DFT results

Within v2-sregTM, U-site W in β-U2N3 (1 in 12) is found to have an electronic density of states near the Fermi level (within about 0.4 eV) of 0.914 states/eV per atom, a spin polarization near E_F of 61.78 %, a net spin magnetic moment per cell of 17.86 μB and a maximum local spin moment of 1.857 μB.

HfNb3C4 (space group Cmmm) was studied in SG4, where its electronic density of states near the Fermi level (within about 0.4 eV) equals 0.336 states/eV per atom.

Within LDA, S-site Te in rock salt ScS (1 in 16) is found to have an electronic density of states near the Fermi level (within about 0.4 eV) of 0.567 states/eV per atom.

Ti-site Ta in Zr2TiGa2 (space group C2/m) (1 in 7) was studied in vdW-DF-cx, where its electronic density of states near the Fermi level (within about 0.4 eV) equals 0.938 states/eV per atom.

Within PBEsol, Co2NiCu5 (space group Pmm2) is found to have an electronic density of states near the Fermi level (within about 0.4 eV) of 0.786 states/eV per atom, a spin polarization near E_F of -40.43 % and a maximum local spin moment of 1.617 μB.

Sn substituting for Al (next to 6 Al and 6 Cu) in Cu3Al4 (space group R-3m) (6.25% Sn) was studied in r2SCAN+D3(BJ)-ATM, where its electronic density of states near the Fermi level (within about 0.4 eV) equals 0.292 states/eV per atom.

Nb-site Lu in CuAu-type NbIr (25% Lu) was studied in BLYP, where its electronic density of states near the Fermi level (within about 0.4 eV) equals 0.980 states/eV per atom.

Within rVV10, a neutral Mo-on-Ta antisite defect (next to 4 Se and 2 Te) in Ta2Mo2Se7Te (space group Pm) (24-atom cell) is found to have an electronic density of states near the Fermi level (within about 0.4 eV) of 0.558 states/eV per atom.

Mg7TiH16 (space group Fm-3m) was studied in LAK, where its electronic density of states near the Fermi level (within about 0.4 eV) equals 0.032 states/eV per atom and its maximum local spin moment equals 1.260 μB.

Within r2SCAN, Ag2Pd3 (space group Fmmm) is found to have an electronic density of states near the Fermi level (within about 0.4 eV) of 0.824 states/eV per atom.

Within EV93, Cr2MnPd9 (space group P4/mmm) is found to have an electronic density of states near the Fermi level (within about 0.4 eV) of 1.253 states/eV per atom, a spin polarization near E_F of 37.58 % and a maximum local spin moment of 3.994 μB.

A neutral Pt monovacancy (next to 2 Fe, 6 Ni and 4 Pt) in FePt6Ni5 (space group Cmmm) (36-atom cell) was studied in r2SCAN, where its electronic density of states near the Fermi level (within about 0.4 eV) equals 0.815 states/eV per atom, its spin polarization near E_F equals -53.28 %, its net spin magnetic moment per cell equals 30.04 μB and its maximum local spin moment equals 3.467 μB.